DFT results

Compound & Space group & System & Method & Remark & Largest host-atom relaxation distance [Å] \\
\hline
Ga3PAs2 & Imm2 & neutral P self-interstitial, 30-atom supercell & PBEsol & - & 1.352 \\
Co2NiSi6 & I4/mmm & neutral Si self-interstitial, 45-atom supercell & PBE & - & 1.968 \\
In3GaAl2N6 & Cm & neutral O interstitial, 36-atom supercell & PBE & - & 0.691 \\
Li2CuO2 & Immm & neutral Li self-interstitial, 25-atom supercell & PBE & - & 0.260 \\
NbSi3C4 & P3m1 & neutral Li interstitial, 32-atom cell & r2SCAN & - & 0.142 \\
FeI2 & P-3m1 & neutral H interstitial, 24-atom supercell & rev-vdW-DF2 & - & 0.754 \\
BaSrCa8 & P4/m & neutral H interstitial, 30-atom supercell & PBEsol & - & 0.081 \\
SnSiO4 & Pc & neutral vacancy on the O sublattice (site 2 of 4), 24-atom supercell & r2SCAN & doubtful & 0.814 \\
TaCl2I2 & Immm & neutral Cu interstitial, 30-atom supercell & r2SCAN+D3(BJ) & - & 0.164 \\
TaSi2 & P3212 & neutral N interstitial, 27-atom cell & PBE & - & 0.320 \\
Na2TaNbO6 & R3 & neutral Ta self-interstitial, 40-atom supercell & PBE & - & 3.256 \\
Bi2CoAlO6 & Pmm2 & neutral vacancy on the O sublattice (next to 2 Al), 30-atom supercell & rev-vdW-DF2 & not the ground state & 0.978 \\
hexagonal Ta5Si3 & P63/mcm & neutral C interstitial, 32-atom supercell & PBEsol & - & 0.064 \\
GeSi4C & P3m1 & neutral C self-interstitial, 24-atom supercell & r2SCAN & - & 0.640 \\
La2Sb & I4/mmm & neutral H interstitial, 30-atom cell & PBEsol & - & 0.113 \\
zinc-blende ScN & - & neutral Li interstitial, 32-atom supercell & r2SCAN & - & 0.112 \\
layered LiNbO2 & - & neutral O self-interstitial, 32-atom supercell & r2SCAN & - & 0.205 \\
C14 ZrAl2 & P63/mmc & neutral C interstitial, 36-atom supercell & PBE & - & 0.307 \\
TaSiC2 & R3m & neutral H interstitial, 28-atom supercell & r2SCAN & - & 0.270 \\
HfZr5N6 & P2/m & neutral O interstitial, 24-atom cell & PBEsol & - & 0.278 \\
RhCoNiAl3 & Immm & neutral Co-on-Rh antisite, 24-atom cell & PBEsol & - & 0.058 \\
rock-salt YAs & Fm-3m & neutral Y self-interstitial, 32-atom supercell & PBEsol & - & 0.408 \\
In3P2Sb & P2 & neutral In self-interstitial, 24-atom supercell & r2SCAN & - & 0.391 \\
orthorhombic HgO & - & neutral Hg self-interstitial, 32-atom supercell & r2SCAN+D3(BJ) & - & 0.743 \\
delta-MoN & P63mc & neutral C interstitial, 32-atom supercell & PBE & - & 0.824 \\
In2GaAlO6 & Cm & neutral vacancy on the O sublattice (site 1 of 6), 30-atom supercell & PBEsol & - & 0.846 \\
SnSi5 & P2/m & neutral O interstitial, 24-atom supercell & PBE & - & 0.462 \\
half-Heusler TiNiSn & - & neutral Ni self-interstitial, 24-atom supercell & PBEsol & - & 0.050 \\
SiO2 & C2 & neutral Si self-interstitial, 24-atom supercell & PBE & - & 1.535 \\
YSc2N3 & P-3m1 & neutral H interstitial, 24-atom supercell & PBEsol & - & 0.100 \\
rock-salt SnSe & - & neutral Sn self-interstitial, 32-atom supercell & PBEsol & - & 0.345 \\
Ba2ScTaO6 & P4/mmm & neutral Cu interstitial, 30-atom supercell & PBE & - & 0.485 \\